With r2SCAN+rVV10, we obtain for CaLa4Y3Se8 in R-3m an interband imaginary permittivity ε″ at 0.5 eV of 28, an interband imaginary permittivity ε″ at 0.75 eV of 6.9, an interband imaginary permittivity ε″ at 1 eV of 3.1, an interband imaginary permittivity ε″ at 1.25 eV of 2.1, an interband imaginary permittivity ε″ at 1.5 eV of 1.7 and an interband imaginary permittivity ε″ at 2 eV of 3.0.
With DFT (r2SCAN), we obtain for Zn4BeS5 in No. 119 an electron band mass of 0.25 m_e.
With r2SCAN+U, we obtain for BiMnO(PO4) in No. 14 a magnitude of the Mn quadrupole coupling constant of 22.1 MHz, a highest Mn NQR frequency of 5.90 MHz, an EFG V_zz (P) of -0.74 ×10²¹ V/m² and a quadrupole asymmetry parameter for phosphorus of 0.26.
Calculations on YMoC2 in No. 62 with DFT (r2SCAN) yield an average interband dielectric loss factor ε″ over the 800–2500 nm band of 25.